r2SCAN meta-GGA run on WSi2 (space group I4/mmm), C11b structure, in shear on (001) along [100], other stresses relaxed finished: ρv² of the slowest elastic wave under 14% shear strain = 133.0 GPa, ρv² of the slowest elastic wave under 21% shear strain = 96.8 GPa
HSE06 on r²SCAN geometries run on amorphous oxide with a metal composition of In:Ga:Zn = 5:1:6, H atom (neighbours Zn at 1.75 Å (which has 3 O), Zn at 1.89 Å (3 O); nearest O at 2.49 and 2.60 Å; H at 1.96 Å) with the most spin in its sphere at an O vacancy holding two H (charge +1; as two H on metals; the missing O was bonded to 4 Zn; nearest metals Zn at 1.8 Å, Zn at 1.9 Å, Zn at 1.9 Å, Zn at 2.1 Å and Ga at 3.5 Å) (remark: a learned potential made the glass; the structure isn't a minimum in HSE06; this form is never the stable one in HSE06) finished: A_iso(¹H) = 767 MHz, ¹H hyperfine coupling tensor principal component (smallest in magnitude) = 764 MHz, ¹H hyperfine coupling tensor principal component (intermediate in magnitude) = 766 MHz, ¹H hyperfine interaction along the principal axis of strongest coupling = 771 MHz
harmonic transition-state theory on RPBE//rev-vdW-DF2 run on breaking of the Br–Si bond of surface-bound SiBr, giving Br* and Si*, on Mo(110) predosed to 14.3 Si per nm², 1.12 nm² cell (remark: the surface itself rearranges; a lower path, on which other bonds change too, may exist) finished: log10 of the forward rate constant in s⁻¹ at 200 °C = 2.7, log10 of the forward rate constant in s⁻¹ at 300 °C = 4.5, log10 of the forward rate constant in s⁻¹ at 400 °C = 5.7
HSE06 on r²SCAN+rVV10 geometries run on m-ZrO2 (001) slab in vacuum (P21/c, 4 cation layers), bare (remark: not checked against measurements) finished: E_surf (mean of both faces) = 1.45 J/m², energy measured from that of the bulk P21/c monoclinic structure = 607.5 meV per cation, abs. face-to-face vacuum-level offset = 0.00 eV
r²SCAN on HSE06 geometries run on alpha-quartz SiO2 (space group P3221), As on Si's site next to As on Si's site, charge +1, spin 1/2, about C1 symmetry (remark: this charge is never the stable one) finished: total spin-up minus spin-down population of the As atoms = 0.37 electrons, total spin-up minus spin-down population of the O atoms = 0.61 electrons, total spin-up minus spin-down population of the Si atoms = 0.01 electrons
r²SCAN+rVV10//rev-vdW-DF2 run on CF2C(O)CHC(CF2)O adsorbed on Cu(111) (remark: the same calculation in rev-vdW-DF2 missed its lab check) finished: ΔEf [H2O(g)/CH4(g)/HF(g)/H2(g) reference] = 10.45 eV
HISS run on a regular Zn-O bond near the interface of amorphous HfO2 on amorphous InGaZn4O7, 0.2 Å into the amorphous HfO2 from interface 1, total charge 0, reaction: among the atoms of Zn-O + HF, a step that breaks Zn-O, Zn-O, Hf-O, Hf-F, Hf-O, Hf-O, Hf-F, Hf-O and O-H and forms Ga-O, Hf-O, Hf-O, Hf-O, Hf-F, Hf-F and O-H (remark: one path at one site in one model; not checked against measurements) finished: EIS relative to neutral site + HF(g) = -1.09 eV, energy change from the isolated neutral site and gaseous HF to the final state = -0.83 eV
HISS + transition-state theory with r²SCAN prefactors run on an O vacancy in amorphous In-Ga-Zn oxide (In:Ga:Zn = 3:1:1), 168-atom sample no. 7 (remark: a learned potential made the glass; not checked against measurements; corrected for the glass's own relaxation) finished: activation energy for defect diffusion (charge +2, 100–400 °C) = 1.13 eV, Arrhenius pre-exponential of the diffusivity as log10(D0 in cm²/s), q = +2, T = 100–400 °C = -1.0
transition-state theory on r²SCAN+rVV10 (no better than guessing on published processes) run on bare Cu(111) vs. a-SiO2 (4.1 OH/nm²), initial uptake of (cyclopentadienyl)tris(dimethylamido)hafnium after the inhibitor 1,2,4-triazole (100 Pa; a layer with a one-molecule gap in each cell wherever it stays), precursor at 10 Pa (remark: this method missed its lab check on sticking probabilities; first steps on ideal surfaces, not a film's selectivity; one patch of a glass that a learned potential made; the slab has a lower form; this approach missed its lab check on selectivity; uptake on Cu(111) may be too high) finished: decadic logarithm of the uptake rate ratio r(Cu(111))/r(SiO2) at 150 °C = 0.0, decadic logarithm of the uptake rate ratio r(Cu(111))/r(SiO2) at 250 °C = 0.0, decadic logarithm of the uptake rate ratio r(Cu(111))/r(SiO2) at 350 °C = -0.2
r²SCAN + T-matrix and Boltzmann transport run on diamond-cubic Ge, substitutional S impurity, charge +1, 1 unpaired electron, no free-carrier scattering, 1e20 defects/cm³ (remark: this method missed its lab check on dopants that give free carriers; leaves out scattering by the defect's spin or reorientation; sensitive to a small gap between the defect's levels) finished: reduction in lattice thermal conductivity at 300 K = 48 %, excess thermal resistivity at 300 K = 15 m K/kW
ωB97M-V/C-PCM//B3LYP-D4 run on the aqueous cleavage of the Ga-As bond of Ga(OH)2(H2O)-AsH2 (a cluster model of GaAs) by H3PO4, no further explicit waters, etchant at 1 mol/L, a path on which the metal first binds the new group (remark: this method missed its lab check; no saddle was found, so a constrained structure stands in for it; includes the metal's uptake of water; the metal may hold too few waters) finished: free energy at 25 °C of the third activated complex (cleavage of the Ga-As bond) with the separated reactants taken as zero = -0.9 kJ/mol
rev-vdW-DF2 run on Si2H6(ads) → SiH3SiH2(ads) + H(ads) on C54-TiSi2(131) (Si/Ti termination, a < b < c) (remark: not checked against measurements; an adsorbate has partly split) finished: ΔrE for separately adsorbed species = -0.63 eV
r²SCAN+rVV10 run on NH2/NH-terminated amorphous Si3N4 (4.3 NH2/nm², 4.3 NH/nm²), Mo(CO)6 adsorbed on a full inhibitor layer of 2,2,6,6-tetramethyl-3,5-heptanedione (enol) (bound by Hthd + NH2* → C11H19O2* + NH3; 1.7 per nm²), 1.16 nm² cell (remark: one patch of a glass that a learned potential made; the slab has a lower form) finished: closest approach of the molecule's O to any inhibitor H atom = 2.45 angstrom, Δz of the precursor's Mo from the undisturbed layer's top heavy atom, positive above it = 2.1 angstrom, Bader net charge of the adsorbate = -0.03 e
a collision-limit estimate on PBE0-D3(BJ) run on gas-phase reaction SeClI → SeCl + I (remark: not checked against measurements; spin-orbit coupling is treated only roughly) finished: upper-bound log10 k(p→∞) at 200 °C, with k in s⁻¹ = -2.6, upper-bound log10 k(p→∞) at 300 °C, with k in s⁻¹ = 0.5, upper-bound log10 k(p→∞) at 400 °C, with k in s⁻¹ = 2.7
transition-state theory with Eckart tunneling on PW6B95-D3(BJ)//ωB97X-D3(BJ) run on vapor-phase abstraction reaction of GeCl4 with hydrogen atoms producing GeCl3 and HCl finished: log10 of the bimolecular rate constant in cm³/(molecule·s) at 100 °C (high-pressure limit) = -14.0, log10 of the bimolecular rate constant in cm³/(molecule·s) at 200 °C (high-pressure limit) = -13.2, log10 of the bimolecular rate constant in cm³/(molecule·s) at 300 °C (high-pressure limit) = -12.6, log10 of the bimolecular rate constant in cm³/(molecule·s) at 400 °C (high-pressure limit) = -12.1
r²SCAN+rVV10 run on otherwise H-saturated Si(001)(2×1), reaction SiH2Cl2(g) → SiH2Cl* + Cl* (dissociative adsorption; SiH2Cl goes to the P atom and Cl to the Si atom) at the two atoms of one dimer (bare Si and bare P), 2.36 nm² cell (remark: not checked against measurements) finished: adsorption energy before reaction, E(adsorbed) − E(separated) = -0.34 eV, reaction energy relative to the separated reactants = -0.70 eV
HSE06 hybrid DFT run on diamond cubic Si (space group Fd-3m), substitutional Sc impurity, charge 0, spin 1/2, about Cs symmetry, nucleus: Sc with 4 Si at 2.61 to 2.67 Å, part of the defect, 2.67 Å from the atom with the most spin (remark: sensitive to the k-mesh) finished: N↑ − N↓ in the atom's Voronoi cell = 0.183 electrons, s contribution to the site's PAW-sphere spin magnetisation = 0.005 electrons, p contribution to the site's PAW-sphere spin magnetisation = 0.023 electrons, d-projected spin magnetization within the atom's PAW sphere = 0.120 electrons
harmonic transition-state theory on rev-vdW-DF2 run on the reaction SiH3SiH2SiH2* → SiH2SiH2* + SiH3* on Si-terminated Mo5Si3(110) (remark: this method missed its lab check on barriers; a bond is so stretched that an adsorbate may be little more than its pieces) finished: log10 of the forward rate constant in s⁻¹ at 200 °C = 9.7, log10 of the forward rate constant in s⁻¹ at 300 °C = 10.2, log10 of the forward rate constant in s⁻¹ at 400 °C = 10.5
r2SCAN meta-GGA run on fcc Cu(111) / δ-Ni2Si(010) junction, listed from the bottom up, matched at 20:3 surface cells, strained by up to 2.3%, each crystal's close-packed rows turned from the last one's by 1° (remark: this method missed its lab check; an idealized interface) finished: work of adhesion of Ni2Si on Cu = 3.07 J/m²
HSE06 on r²SCAN+rVV10 geometries run on 3-layer stack of H-MoTe2 in AbA BcB CbC stacking, sites lettered from the bottom, anions in capitals (remark: not checked against measurements) finished: theoretical VBM–CBM gap = 1.39 eV
r2SCAN meta-GGA run on TiAl (space group P4/mmm), SISF on (111), with a shift of 1/6[11-2], under 3% tensile strain along the plane's normal, counting the work against that constant stress (remark: this method missed its lab check; a lower, probably false magnetic state was set aside) finished: fault energy per unit area = 207 mJ/m²
LDA on r²SCAN+rVV10 geometries run on P4mm PbZr0.5Ti0.5O3(001) slab between two VO2-terminated SrVO3(001) electrodes held at the same potential, 17 cation planes thick, ending in PbO, ordered alloy, cubic perovskite SrVO3 strained to fit the film, abrupt single-domain model (remark: the same calculation in HSE06 missed its lab check; sensitive to spin; a band edge is near the Fermi level in r2SCAN+rVV10, so carriers may spill into the film) finished: electron Schottky barrier height with polarization pointing away from the interface = 1.03 eV, electron Schottky barrier height with polarization pointing toward the interface = -0.04 eV, hole injection barrier at the electrode from which the polarization points away = 1.32 eV, Schottky barrier for holes ΦBp (P toward the contact) = 2.39 eV
PBE0-D3(BJ)//ωB97X-D3(BJ) run on electron-induced dipolar dissociation of gaseous GaHFCl into Cl⁻ and GaHF⁺ (remark: not checked against measurements) finished: minimum energy thermochemically required for the reaction at 0 K = 8.74 eV
ωB97M-V//ωB97X-D3(BJ) run on gaseous RhOBr2, name: dibromooxorhodium (remark: spin-contaminated) finished: energy change on structural relaxation of the anion after vertical electron attachment = -0.58 eV
r²SCAN on HSE06 geometries run on ZrSiO4 (space group I41/amd), vacant Zr site, charge -3, spin 1/2, about Cs symmetry, nucleus: Zr with 8 O at 1.97 to 2.38 Å, 2.37 Å from the atom with the most spin (remark: this charge is never the stable one; the state is in doubt; the isotropic part is numerically unsure by about 3 MHz; the isotropic part lacks core polarization; in a test radical the isotropic part was over 25% off the all-electron value) finished: isotropic ⁹¹Zr HFCC = 7.28 MHz
LC-ωPBE-D3(BJ)/SMD//B3LYP-D4 run on HO2⁻-mediated Ge–Ge bond oxidation of the Ge model cluster GeH(GeH3)F–GeH3 in water, 3 further explicit waters, etchant at 1 mol/L, multistep oxidation (remark: this method missed its lab check; ωB97M-V's barriers for Ge and SiGe are far above those from measured etch rates) finished: maximum Gibbs energy rise from the reactants or any minimum to a later transition state at 25 °C = 112.7 kJ/mol, lg(k/s⁻¹) per bond from Eyring theory at 25 °C and c(etchant) = 1 mol/L = -7.0
detailed balance with unit sticking on RPBE//rev-vdW-DF2 run on SiHBr3 on the Mo/Si-terminated (110) surface of tetragonal MoSi2 (remark: the same calculation in rev-vdW-DF2 missed its lab check on binding energies) finished: log10 of the desorption rate constant in s⁻¹ at 200 °C = 7.8, log10 of the desorption rate constant in s⁻¹ at 300 °C = 9.4, log10 of the desorption rate constant in s⁻¹ at 400 °C = 10.4
optB88-vdW//rev-vdW-DF2 run on reaction CH2CHCH2* + O* → CH2CHCH* + OH* on the Rh(211) surface (remark: not checked against measurements) finished: ΔrE for separately adsorbed species = 0.23 eV
HSE06 ΔSCF on r²SCAN geometries run on amorphous oxide with a metal composition of In:Ga:Zn = 2:1:2, Ga atom (with a share of the trapped electrons; neighbours O at 1.86, 1.89 and 1.94 Å; nearest metal In at 2.69 Å; 1.48 Å from the defect) at an O vacancy holding one H (charge -1; as H on metal; the missing O was bonded to 1 In, 1 Ga and 2 Zn; nearest metals Ga at 1.5 Å, In at 1.9 Å, Zn at 2.2 Å, In at 3.0 Å and In at 3.6 Å) (remark: not checked against measurements; a learned potential made the glass; metals trap two of the electrons, and in HSE06 such forms are almost never as stable as charge +1; without the cell's charged background, about 0.2 eV higher per unit of positive charge) finished: gallium 2p core-level binding energy minus its mean value in the film without defects = -0.50 eV
PBE0-D3(BJ) run on gas-phase reaction InH2(OiPr) → InH3 + Me2CO (remark: not checked against measurements) finished: reaction enthalpy ΔHr at T = 298 K = 86.4 kJ/mol, ΔS(298 K, 1 bar) for the reaction = 151 J/(mol K)
HSE06 on r²SCAN geometries run on melt-quenched amorphous InGaZnO4 (quench rate 3 K/ps), In atom (bonded to 5 O and 1 H; to 6 O without the defect; 2.27 Å from the defect) at an O vacancy holding two H (charge +2; as one H on metal and a hydroxyl; the missing O was bonded to 2 In and 1 Ga; nearest metals Ga at 1.9 Å, In at 2.0 Å, In at 2.3 Å, Ga at 3.3 Å and Zn at 3.6 Å) (remark: such values missed their lab check, which had only other elements; a learned potential made the glass) finished: quadrupole coupling constant C_Q of ¹¹⁵In = 268 MHz
HSE06 hybrid DFT run on polar orthorhombic (Pca21) Hf0.5Zr0.5O2 with Y on 6.25% of the cation sites and F on 3.12% of the anion sites, stress-free, one quasi-random Hf15Zr15Y2O62F2 cell, single domain, axis 1 the long one and 3 along the polarization as counted from fluorite (remark: not checked against measurements) finished: elastic constant C11 = 352 GPa, elastic constant C22 = 399 GPa, elastic constant C33 = 394 GPa, elastic constant C23 = 130 GPa, elastic constant C13 = 101 GPa, elastic constant C12 = 136 GPa